{"formula": "Y6FeO12", "sg": "R-3", "xc": "MACE-MPA-0 (machine-learned potential)", "polycrystalline shear modulus in the Voigt-Reuss-Hill approximation [GPa]": 43.42, "E_VRH [GPa]": 117.3, "elastic stiffness constant C11 [GPa]": 190.3, "elastic stiffness constant C12 [GPa]": 105.7, "elastic stiffness constant C13 [GPa]": 90.74, "elastic stiffness constant C33 [GPa]": 220.9}
{"formula": "WTa5Si8", "sg": "Amm2", "xc": "PET-OMAD-S (machine-learned potential)", "polycrystalline shear modulus in the Voigt-Reuss-Hill approximation [GPa]": 96.44, "E_VRH [GPa]": 246.0, "Poisson's ratio (Voigt–Reuss–Hill average)": 0.275, "polycrystalline longitudinal sound velocity [km s⁻¹]": 5.432, "shear sound speed (polycrystalline) [km s⁻¹]": 3.024, "θD^el [K]": 408.6}
{"formula": "In3YLa2Te6", "sg": "C2/m", "xc": "SevenNet-0 (machine-learned potential)", "polycrystalline shear modulus in the Voigt-Reuss-Hill approximation [GPa]": 11.09, "E_VRH [GPa]": 29.20, "Poisson's ratio (Voigt–Reuss–Hill average)": 0.317, "polycrystalline longitudinal sound velocity [km s⁻¹]": 2.720, "shear sound speed (polycrystalline) [km s⁻¹]": 1.409, "θD^el [K]": 141.4}
{"formula": "ZrMg2GeO6", "sg": "R3", "xc": "MACE-MPA-0 (machine-learned potential)", "polycrystalline shear modulus in the Voigt-Reuss-Hill approximation [GPa]": 90.51, "E_VRH [GPa]": 230.4, "elastic stiffness constant C11 [GPa]": 297.9, "elastic stiffness constant C12 [GPa]": 113.5, "elastic stiffness constant C13 [GPa]": 102.5, "elastic stiffness constant C33 [GPa]": 288.5}